Simulation summary

[r²SCAN+rVV10] Gd2Os (Pnma): density ρ = 11.69 g/cc, energy above the convex hull of competing phases = 60 meV atom⁻¹, cohesive energy of the solid = 5.84 eV per atom, Fermi-level density of states = 0.70 per eV per atom
[r²SCAN+rVV10] MgZn2S3 (Cmc21): density ρ = 3.41 g/cc, energy above the convex hull of competing phases = 28 meV atom⁻¹, cohesive energy of the solid = 3.59 eV per atom
[r²SCAN+rVV10] Ga2SeS (P-6m2): density ρ = 4.51 g/cc, energy above the convex hull of competing phases = 12 meV atom⁻¹, cohesive energy of the solid = 3.67 eV per atom
[r²SCAN] NdPd4As2 (P42/mnm): density ρ = 9.76 g/cc, energy above the convex hull of competing phases = -15 meV atom⁻¹, Fermi-level density of states = 0.51 per eV per atom
[r²SCAN+U] Li2SrHfF8 (I-4), no spin: density ρ = 4.94 g/cc
[r²SCAN] Tb2Se3 (Pnma): density ρ = 7.45 g/cc, energy above the convex hull of competing phases = 13 meV atom⁻¹
[r²SCAN+U] Ti2V(PO4)3 (Cmcm): density ρ = 3.59 g/cc, energy above the convex hull of competing phases = -1 meV atom⁻¹
[r²SCAN] Ag2MoO4 (Fd-3m): density ρ = 6.21 g/cc, energy above the convex hull of competing phases = -25 meV atom⁻¹, cohesive energy of the solid = 4.56 eV per atom [observed: density 6.18 g/cm³]
[r²SCAN] Bi4Ta2O11 (P-1): density ρ = 9.22 g/cc, energy above the convex hull of competing phases = -2 meV atom⁻¹, cohesive energy of the solid = 5.41 eV per atom [observed: Bi4Ta2O11 (phase not stated): density 9.306 g/cm³ (from XRD lattice parameters)]
[r²SCAN+rVV10] Sr4SbI5 (C2/m): density ρ = 4.24 g/cc, energy above the convex hull of competing phases = 8 meV atom⁻¹, cohesive energy of the solid = 3.59 eV per atom
[r²SCAN] Sc2C (P-3m1): density ρ = 3.13 g/cc, energy above the convex hull of competing phases = 26 meV atom⁻¹, cohesive energy of the solid = 5.77 eV per atom, Fermi-level density of states = 0.44 per eV per atom
[r²SCAN] MgAl2 (Fd-3m): density ρ = 2.36 g/cc, energy above the convex hull of competing phases = 1 meV atom⁻¹, cohesive energy of the solid = 2.97 eV per atom, Fermi-level density of states = 0.33 per eV per atom